Calculated properties

At the DD-PBE0 on HSE06 geometries level, S on C's site next to Ti on Si's site in 4H-SiC in P63mc (4H polytype, charge +1, spin 1/2, on the quasi-cubic site of C and the quasi-cubic site of Si, about Cs symmetry, nucleus: Si with 4 C at 1.83 to 1.91 Å, 3.23 Å from the atom with the most spin, mean of 2 alike) (remark: not fully relaxed) shows a net spin on the atom (in its Voronoi cell) of 0.006 electrons.